Simulation summary

We ran r²SCAN+rVV10 on P63mc BeO(10-10) on P212121 BaSiO3(001) and found that its work of separation (WoS) is 1.53 J/m^2, its shortest distance across the interface is 1.64 Å and its interface dipole potential step ΔV is 1.92 eV.

When trigonal HfS₂ (0001) on a rhombohedral InSe (0001) substrate is calculated with r²SCAN+rVV10 with HSE06 band edges, the Ev(HfS₂) - Ev(InSe) is -0.870 eV and the Ec(HfS₂) - Ec(InSe) is -0.148 eV.

When cubic BaSnO₃ (110) with a tetragonal Ta₃B₂ (111) overlayer is calculated with r²SCAN+rVV10 with HSE06 band edges (remark: this method failed a lab check: a barrier's change between two metals on one substrate), the φBn is -0.758 eV and the φBp is 3.34 eV.

When cubic SrSe (100) with a cubic TaC (100) overlayer is calculated with r²SCAN+rVV10, the shortest distance across the interface is 3.03 Å and the interface dipole potential step ΔV is 0.989 eV.

We ran dielectric-dependent PBE0 on BaTiO₃ deposited on GaN (remark: a learned potential made the glass) and found that its theoretical insulator band gap is 5.89 eV.

When zinc-blende ZnTe (110) with a L12 NbIr₃ (110) overlayer, coincidence cell 2 is calculated with r²SCAN+rVV10 with HSE06 band edges (remark: this method failed a lab check: a barrier's change between two metals on one substrate), the φBn is 0.974 eV and the φBp is 1.06 eV.

When an InₓGa₁₋ₓAs (x = 0.125)/In₀.₅₆₂₅Al₀.₃₁₂₅Ga₀.₁₂₅P heterostructure (substrate: In₀.₁₂₅Ga₀.₈₇₅As(001)) is calculated with HSE06 + spin-orbit coupling, the Ev(In₀.₁₂₅Ga₀.₈₇₅As) - Ev(In₀.₅₆₂₅Al₀.₃₁₂₅Ga₀.₁₂₅P) is 0.635 eV and the theoretical Eg(In₀.₁₂₅Ga₀.₈₇₅As) is 1.05 eV.

We ran r²SCAN+rVV10 on Ta₆C₂N [P-31m] and found that its −ΔE for reaction with Mg(s) is 0.00 eV per Mg atom and its mass of Mg taken up in step 1 relative to initial sample mass is 0.0 %.

We ran r²SCAN+rVV10 on TiVC₂ [R-3m] (partner: MgO(001)) and found that its adhesion energy per unit area on MgO(001) at the r²SCAN+rVV10 level is 2.16 J/m^2, its wetting ratio Wad/2γ with MgO(001) (r²SCAN+rVV10) is 0.59 and its interface energy γ_int on MgO(001) from r²SCAN+rVV10 is 0.92 J/m^2.

We ran r²SCAN+rVV10 on Ni (001) on top of Al-terminated LiAlO₂ (101) (γ-LiAlO2 type) and found that its interfacial distance is 1.49 Å.

We ran r²SCAN+rVV10 with HSE06 band edges on Fm-3m LiCl(100) on I-42m Zr3GeO8(001) and found that its Ev(LiCl) - Ev(Zr₃GeO₈) is 0.119 eV and its Ec(LiCl) - Ec(Zr₃GeO₈) is 2.30 eV.

When tetragonal Sr₂TiO₄ (001) with a rock-salt KH (100) overlayer, coincidence cell 2 is calculated with r²SCAN+rVV10, the work of separation (WoS) is 0.641 J/m^2, the shortest distance across the interface is 2.57 Å and the interface dipole potential step ΔV is -0.685 eV.

When a Mg (10-10) contact to 1L-SnSe is calculated with r²SCAN+rVV10, the unrelaxed work of separation W_sep is 0.778 J/m^2, the interlayer distance is 2.43 Å, the WF of the contact is 3.71 eV and the vacuum level change (sheet-covered minus bare surface) is 0.173 eV.

We ran r²SCAN+rVV10 on c-BN (110) with a tetragonal Bi₂O₂Se (112) overlayer and found that its work of separation (WoS) is 0.368 J/m^2, its shortest distance across the interface is 2.99 Å and its interface dipole potential step ΔV is 0.0180 eV.

When Cd₂SeTe (001) with a CoSi₂ overlayer is calculated with DFT-r2SCAN, the interfacial energy γ is 1.29 J/m^2.

We ran r²SCAN+rVV10 with HSE06 band edges on cubic PbTe (100) on a eulytite-type Bi₄Ge₃O₁₂ (100) substrate and found that its Ev(PbTe) - Ev(Bi₄Ge₃O₁₂) is 2.56 eV and its Ec(PbTe) - Ec(Bi₄Ge₃O₁₂) is -1.63 eV.

We ran r²SCAN+rVV10 on Fm-3m NaCl(110) on Pnnm CaBr2(110), fit 2 and found that its work of separation (WoS) is 0.276 J/m^2, its shortest distance across the interface is 2.74 Å and its interface dipole potential step ΔV is -1.33 eV.

We ran DFT-r2SCAN on Al₃Tl deposited on SiO₂ (remark: a learned potential made the glass) and found that its effective work function (EWF) is 3.84 eV, its vacuum work function of the separated metal slab is 3.87 eV and its unrelaxed work of separation is 0.328 J/m^2.

We ran r²SCAN+rVV10 on cubic CdTe (110) with a cubic KCl (100) overlayer and found that its work of separation (WoS) is 0.204 J/m^2, its shortest distance across the interface is 2.80 Å and its interface dipole potential step ΔV is -1.12 eV.

We ran r²SCAN+rVV10 with HSE06 band edges on hexagonal ZnO (11-20) on a monoclinic HfS₃ (001) substrate and found that its Ev(ZnO) - Ev(HfS₃) is 0.241 eV and its Ec(ZnO) - Ec(HfS₃) is 0.825 eV.

We ran r²SCAN+rVV10 with HSE06 band edges on Pm-3m PrMg(100) on Fm-3m BaS(100) (remark: this method failed a lab check: a barrier's change between two metals on one substrate; 4f levels left out) and found that its φBn is 0.147 eV and its φBp is 2.92 eV.

We ran r²SCAN+rVV10 with HSE06 band edges on F-43m GaP(110) on I-42d CuInS2(110) and found that its Ev(GaP) - Ev(CuInS₂) is 0.0502 eV and its Ec(GaP) - Ec(CuInS₂) is 1.07 eV.

We ran r²SCAN+rVV10 with HSE06 band edges on P42/mnm RuO2(101) on P42/mnm GeO2(101) (remark: this method failed a lab check: a barrier's change between two metals on one substrate) and found that its φBn is 1.82 eV and its φBp is 1.93 eV.

When rock-salt MgO (100) with a cubic YH₂ (110) overlayer is calculated with r²SCAN+rVV10 (remark: this method failed a lab check: work of separation), the work of separation (WoS) is 0.824 J/m^2.

We ran r²SCAN+rVV10 with HSE06 band edges on TiO₂ (101) (I4₁/amd) on an orthorhombic Sr₂SnS₄ (100) substrate and found that its Ev(TiO₂) - Ev(Sr₂SnS₄) is -1.70 eV and its Ec(TiO₂) - Ec(Sr₂SnS₄) is -1.69 eV.

When Ga₃BAs₄ [I-42m] is calculated with G0W0 from r²SCAN (with r²SCAN's spin-orbit coupling added), the theoretical direct bandgap Eg,dir (G0W0 with SOC) is 1.67 eV and the theoretical G0W0+SOC direct–fundamental gap difference is 0.03 eV.

When a ZnSe/ZnS₁₋ₓSeₓ (x = 0.5) heterostructure (substrate: GaAs(001)) is calculated with HSE06 + spin-orbit coupling, the Ec(ZnS₀.₅Se₀.₅) - Ec(ZnSe) is 0.0850 eV, the Ev(ZnSe) - Ev(ZnS₀.₅Se₀.₅) is 0.194 eV, the theoretical Eg(ZnSe) is 2.32 eV and the theoretical Eg(ZnS₀.₅Se₀.₅) is 2.60 eV.

When hexagonal ZnS (10-10) [4H polytype] with a hexagonal WC (10-11) overlayer is calculated with r²SCAN+rVV10 with HSE06 band edges (remark: this method failed a lab check: a barrier's change between two metals on one substrate), the φBn is 1.47 eV and the φBp is 1.97 eV.

We ran r²SCAN+rVV10 on P63/mmc PtSb(10-10) on P21/c HfO2(10-1) and found that its shortest distance across the interface is 1.98 Å and its interface dipole potential step ΔV is -0.000575 eV.

When BeZn₂P₂ [I4₁/amd] is calculated with an optimally tuned hybrid with spin-orbit coupling, the theoretical bandgap is 1.5 eV.

We ran DFT-r2SCAN on Ga₈As₇N [F-43m] and found that its total magnetic moment per atom is 0.0 μ_B/atom.

When cubic SrF₂ (111) on an orthorhombic MoO₃ (100) substrate is calculated with r²SCAN+rVV10 with HSE06 band edges, the Ev(SrF₂) - Ev(MoO₃) is 0.115 eV and the Ec(SrF₂) - Ec(MoO₃) is 5.98 eV.